Simulation summary

r²SCAN predicts that an As_Bi center in SrAuBi in P6_3/mmc, no. 194 (on 1 of 8 sublattice sites) has a substitution energy of -0.5 eV.
optB86b-vdW gives ordered ZrTe0.5Se0.5 in Pmc2_1, no. 26 (remark: doubtful: the cell and its end members may not have kept one structure) a mixing enthalpy with respect to Pnma ZrTe and Pnma ZrSe of 59.88 meV per atom.
HISS gives a Rh_V center in A15 V3Ge in Pm-3n, no. 223 (on 1 of 24 sublattice sites) an average DOS within approximately ±0.4 eV of the Fermi level of 0.589 states/eV per atom.
TM gives a La_Y center in CaYPd5Si2 in P4/mmm, no. 123 (on 1 of 4 sublattice sites) (remark: doubtful: it includes the strain energy of another functional's geometry) a substitution energy of 0.2 eV.
GGA-PBEsol predicts that SrAu3Sn3(001) surface in Pmmn, no. 59 (9.5 Å slab) has a work function φ of 4.4 eV.
r²SCAN predicts that a (100) film of V2WSi2 (about 10 Å thick (on the ordered crystal's own axes), with Ta for the outermost V) has an average DOS within approximately ±0.2 eV of the Fermi level of 0.599 states/eV per atom.
r²SCAN predicts that Ta2CoAl3 in P6_3/mmc, no. 194 has a formation energy per atom of -0.4 eV per atom.
HISS predicts that RuCo2Ni2 in C2/m, no. 12 has a calculated E_g of 0.0 eV.